DFT results

Compound & Symmetry & System & Theory & Co–Si distance (4th to 6th nearest Si atoms) [Å] & Co–Si stretching force constant for the 4th to 6th nearest Si atoms [eV/Å²] \\
\hline
4H-silicon carbide & P6₃mc & Co at an interstitial site, 4H polytype, charge state +1, spin S = 2/2 & GGA-PBEsol & 2.49 & 2.4 \\